DFT results

Q: What does TM give for Tl_In (site 1 of 2) in In2ZnCu2S5 [P1] (1-in-8 replacement) (remark: doubtful: it includes the strain energy of another functional's geometry)?
A: The substitution energy is 1.17 eV.

Task: estimate the r2SCAN meta-GGA result for Mn_Mg (site 1 of 3) in AlMg5Ca6 [C2/m] (1-in-10 replacement) (remark: doubtful: it includes the strain energy of another functional's geometry).
Answer: substitution energy 0.80 eV